Calculated properties

We ran r2SCAN+SOC on LuPtSn [P-62m, no. 189] (r2SCAN structure) and found that its specific Sharvin conductance, (0001) plane is 0.405 ×10¹⁵ S/m², its specific Sharvin conductance, (10-10) plane is 0.173 ×10¹⁵ S/m², its specific Sharvin conductance, (11-20) plane is 0.169 ×10¹⁵ S/m² and its specific Sharvin conductance, (10-11) plane is 0.371 ×10¹⁵ S/m².
When the gas-phase reaction InCl3(OMe2) → InCl3 + Me2O is calculated with a collision-limit estimate on r2SCAN-D4//PBE0-D3(BJ) (remark: not checked against measurements), the log10 k_∞ (s⁻¹), upper bound, 200 °C is 6.9, the log10 k_∞ (s⁻¹), upper bound, 300 °C is 8.8 and the log10 k_∞ (s⁻¹), upper bound, 400 °C is 10.1.
When surface decomposition of HCO* to CH* + O* on the Al termination of Al3Ti(110) is calculated with harmonic transition-state theory on rev-vdW-DF2 (remark: this method missed its lab check on barriers), the decadic logarithm of the forward rate coefficient in s⁻¹ at 200 °C is 12.0, the decadic logarithm of the forward rate coefficient in s⁻¹ at 300 °C is 12.2, the decadic logarithm of the forward rate coefficient in s⁻¹ at 400 °C is 12.3 and the log10 of the reverse rate coefficient in s⁻¹ per surface site at 300 °C, for unit coverages of the reacting species is -5.4.
We ran r2SCAN on HSE06 geometries on As on the Hf site in baddeleyite-type hafnium(IV) oxide (charge 0, spin 1/2, about C1 symmetry, nucleus: O with 1 As at 1.81 Å and 2 Hf at 2.12 to 2.14 Å, 1.81 Å from the atom with the most spin) (remark: this charge is never the stable one; in a test radical the isotropic part was over 25% off the all-electron value) and found that its ¹⁷O hyperfine coupling (A_xx + A_yy + A_zz)/3 is -8.21 MHz and its ¹⁷O anisotropic HFCC A_aniso (A∥ = A_iso + 2A_aniso) is -9.07 MHz.